When a (11-23)-oriented Rb2Na2Sn2Sb2BrCl surface (R3m) is calculated with r2SCAN+rVV10 (remark: may be polar), the surface energy σ is 0.48 J/m2.
We ran DFT (r2SCAN) on a (20-21)-oriented ErNi6Si4 surface (P-6m2) (spin polarisation off) and found that its surface energy σ is 1.74 J/m2.
When the (100) surface of KAgTa2Si4O14 (Pc) is calculated with DFT (r2SCAN) (remark: may be polar), the surface energy σ is 0.68 J/m2.
We ran r2SCAN+rVV10 on the (20-1) surface of CaSnTe2 (C2/c) and found that its surface energy σ is 0.37 J/m2.
When a (110)-oriented scandium nickel borocarbide surface (I4/mmm) (spin polarisation off) is calculated with DFT (r2SCAN), the surface energy σ is 2.09 J/m2.
We ran r2SCAN+rVV10 on a (01-12)-oriented KPrSnSe3 surface (P3m1) and found that its surface energy σ is 0.43 J/m2.
When a (102)-oriented V7SbO20 surface (P4/n) is calculated with r2SCAN+rVV10, the surface energy σ is 0.63 J/m2.
When a (0001)-oriented FeCrO2(OH)2 surface (R3m) is calculated with r2SCAN+rVV10 (remark: may be polar), the surface energy σ is 0.85 J/m2.
When the (10-1) surface of ScSbO4 (P21/c) is calculated with DFT (r2SCAN), the surface energy σ is 1.38 J/m2.
We ran DFT (r2SCAN) on the (001) surface of Cs2Se2S (Pmn21) and found that its surface energy σ is 0.15 J/m2.
We ran r2SCAN+rVV10 on a (010)-oriented Y2BiTe4 surface (Imma) and found that its surface energy σ is 0.43 J/m2.
We ran DFT (r2SCAN) on a (100)-oriented Zr4N3 surface (I4/mmm) and found that its surface energy σ is 1.59 J/m2.
When a (101)-oriented TaW2B surface (Cmcm) is calculated with DFT (PBEsol), the surface energy σ is 3.57 J/m2.
When a (021)-oriented indium(III) antimonide-IV surface (Cmcm) is calculated with r2SCAN+rVV10, the surface energy σ is 0.48 J/m2.
We ran r2SCAN+rVV10 on a (111)-oriented K5InSe4 surface (Pbca) and found that its surface energy σ is 0.19 J/m2.
We ran r2SCAN+rVV10 on the (10-17) surface of MgTeS3 (R3c) and found that its surface energy σ is 0.40 J/m2.
When a (105)-oriented KAu4Ga6 surface (I4/mmm) is calculated with DFT (r2SCAN), the surface energy σ is 0.61 J/m2.
When a (021)-oriented Re2RhB surface (Cmcm) is calculated with DFT (r2SCAN), the surface energy σ is 2.85 J/m2.
We ran DFT (r2SCAN) on a (011)-oriented Ga2OF4 surface (P-1) and found that its surface energy σ is 0.54 J/m2.
We ran r2SCAN+rVV10 on the (01-18) surface of (S6)(As4O6) (R-3m) and found that its surface energy σ is 0.16 J/m2.
When a (102)-oriented ZnGa2SnP4 surface (I-4) is calculated with DFT (r2SCAN), the surface energy σ is 0.88 J/m2.
We ran r2SCAN+rVV10 on a (001)-oriented KSbS2 surface (C2/c) (remark: perhaps lowered by a distortion) and found that its surface energy σ is 0.27 J/m2.
When a (210)-oriented pyrite-type manganese diselenide surface is calculated with DFT (r2SCAN), the surface energy σ is 0.45 J/m2.
We ran DFT (r2SCAN) on a (111)-oriented MgAl3Si5 surface (P-43m) and found that its surface energy σ is 0.87 J/m2.